Computed values

Ge3 N7 Se1 Si3 (R3), dopants far apart | RPBE (remark: doubtful: it includes the strain energy of another functional's geometry) | binding energy Eb of the defect pair (negative for attraction) 0.101 eV
(100)-oriented C1 Si5 surface (Imm2), 7.1 Å slab | PBEsol (remark: doubtful) | density of states N(E) averaged over approximately EF ± 0.2 eV 0.145 states/eV per atom
bismuth iodide (BiI) (P-1), Te_{I} (site 4 of 4), site fraction 1/16 | PBE+D3(BJ) | cell parameter a 4.387 Å | b 7.416 Å | c-axis lattice parameter 19.87 Å | mean distance between the dopant and its 2 nearest neighbours 2.995 Å | change in average atomic volume -1.333 %
calcium silver phosphide (CaAg2P2) (I4/mmm), (100) surface plane, 4.2 Å slab | PBE (remark: doubtful) | density of states N(E) averaged over approximately EF ± 0.2 eV 0.287 states/eV per atom
Cr1 K1 S7 Sb2 (C2) | r2SCAN | largest local magnetic moment (spin contribution) 2.904 μ_B
Ti (Fm-3m), neutral Ti vacancy, 27-atom cell, from the pure elements | revTPSS (remark: doubtful: it includes the strain energy of another functional's geometry) | E_f 2.42 eV; vs experiment: Ti (P63/mmc): vacancy formation energy = 1.27 eV
niobium sulfide (NbS) (P-6m2), Ta_{Nb}, 5.56% Ta substitution | r2SCAN | density of states N(E) averaged over approximately EF ± 0.4 eV 0.581 states/eV per atom
yttrium scandium indium nitride (YSc2In2N5) (C2/m), (100) surface plane, 14.0 Å slab | HSEsol (remark: doubtful: the gap is so narrow that the bands may be crossed or inverted) | theoretical smallest direct gap 0.511 eV
PdAg2 (C2/m) | PBEsol | mean atomic volume 15.8 Å³/atom
Ti2HfCN2 (Imm2), Fe substituting for Ti (site 2 of 2), 1 in 10 | PET-OMat-S (machine-learned potential) | energy of substitution 3.63 eV
low cristobalite (SiO2) | PBE | theoretical band gap Eg 5.50 eV; vs experiment: SiO2 (quartz, P3121): band gap = 9.0 eV (approximate)
(0001)-oriented alpha-Ga2O3 surface, 4.5 Å slab | PET-OMat-S (machine-learned potential) | γ_surf 0.99 J m⁻²
strontium copper oxide (SrCu2O3) (Cmmm), (100) surface plane, 5.9 Å slab | r2SCAN | avg. NN distance rNN 2.003 Å | vertical distance between the film's topmost and bottommost nuclei 4.012 Å | smallest interatomic separation 1.859 Å
gallium scandium aluminum oxide (GaScAl2O6) (P2_1/c) | MACE-MPA-0 (machine-learned potential) | highest Gamma-point phonon wavenumber of the calculated cell 746.5 1/cm
(11-20)-oriented intermetallic YSc surface (P-6m2), 13.8 Å slab | PBEsol | avg. NN distance rNN 3.253 Å | vertical distance between the film's topmost and bottommost nuclei 12.20 Å | smallest interatomic separation 3.177 Å
(100)-oriented rutile-type WO2 surface, 12.5 Å slab | PBEsol | density of states N(E) averaged over approximately EF ± 0.2 eV 0.286 states/eV per atom
(101)-oriented γ-TiCu surface, 13.8 Å slab | r2SCAN | γ_surf 2.39 J m⁻²
(10-11)-oriented Ag surface (R-3m), 12.3 Å slab | r2SCAN | theoretical band gap Eg 0.00 eV; vs experiment: bulk Ag (Fm-3m): band gap = 0 eV (a metal, no gap)
Al2 As1 P1 (P-4m2) | PBE+D3(BJ) (remark: doubtful: it includes the strain energy of another functional's geometry) | formation energy referenced to the F-43m phases of AlAs and AlP 6.978 meV per atom
(11-20)-oriented B1 In1 P2 surface (R3m), 7.3 Å slab | r²SCAN+SOC (remark: doubtful: it includes the strain energy of another functional's geometry) | γ_surf 0.20 J m⁻²
Ge4 Si1 (C2/m), As_{Ge} (site 4 of 4), site fraction 1/24 | PET-OMat-S (machine-learned potential) | energy of substitution 0.21 eV
Si2CGe (P3m1), (11-20) surface, 8.5 Å film | PBE (remark: doubtful) | density of states N(E) averaged over approximately EF ± 0.2 eV 0.175 states/eV per atom
LiFeSTe (P3m1) | SevenNet-0 (machine-learned potential) | mean atomic volume 21.1 Å³/atom
titanium tantalum silicide (TiTaSi2) (Immm), (010) surface plane, 4.5 Å slab | PBE | density of states N(E) averaged over approximately EF ± 0.2 eV 0.591 states/eV per atom
(010)-oriented C1 N5 Ti6 surface (C2/m), 13.6 Å slab | PBE | vacuum work function 3.03 eV
indium scandium aluminum oxide (In2ScAlO6) (R3) | PBEsol | mh* (harmonic average over directions) 1.553 m_0 | modulus of rigidity (Hill average) 77.28 GPa | Hill-averaged Young's modulus 203.4 GPa | elastic tensor component C11 321.0 GPa | elastic tensor component C12 164.4 GPa | elastic tensor component C13 116.7 GPa
indium aluminum oxide (InAlO3) (R32) | r²SCAN+D3(BJ) | enthalpy of formation -2.52 eV per atom
tin lead germanide (SnPb2Ge3) (I-4m2), (100) surface plane, 4.5 Å slab | PBE | electron affinity (EA) 4.02 eV
(11-20)-oriented In2 P1 Sb1 surface (R-3m), 7.9 Å slab | PBEsol | vacuum work function 4.55 eV
tin germanide (SnGe2) (Imm2), (010) surface plane, H-passivated thin film, t = 19.3 Å | PBE | nucleus-to-nucleus film thickness excluding hydrogen atoms 17.02 Å | minimum pair distance r_min (H atoms omitted) 2.483 Å
Hf3 N6 O1 Zr4 (P-1), near configuration | PET-OMat-S (machine-learned potential) | binding energy Eb of the defect pair (negative for attraction) 0.128 eV
MgZnO2 (P3m1), Ag substituting for Zn, under +0.8% of biaxial strain in the (0001) plane, 1 in 9 | PBE | net spin magnetisation per cell 0.999 μ_B | largest local magnetic moment (spin contribution) 0.274 μ_B